* B-for-C substitution in the near-interface region of SiO2 on polar-oriented 4H-SiC, 1.3 Å deep in 4H-SiC from interface 1, SiO2 on the (0001) Si face, 4-fold Si-coordinated site: HSE (remark: one site in one model) total spin magnetic moment (q = -1) 0.00 Bohr magnetons, d(B–Si), shortest bond of the B atom, q = -1 1.915 Å, partial charge of the boron atom from intrinsic atomic orbitals, charge state -1 -1.21 e